DFT results

Calculations on Cu2Sn (Fd-3m, no. 227) with HSE06 yield a theoretical band gap of 0.00 eV.

Calculations on Sr3ZnIn2 (P4/mmm, no. 123) (on the lattice of Sr3MgIn2) with HSE06 yield a theoretical band gap of 0.00 eV.

Calculations on InAl3AsPSb2 (Cm, no. 8) with PBEsol yield a theoretical band gap of 0.52 eV.

Calculations on WC-type ZrSe with GFN1-xTB (tight binding) yield a theoretical band gap of 0.00 eV.